Computed values

NbW₂IrO₈ [Cmmm] was studied in DFT-LDA (remark: doubtful: it includes the strain energy of another functional's geometry), where its formation energy from the elements equals -2.2 eV per atom.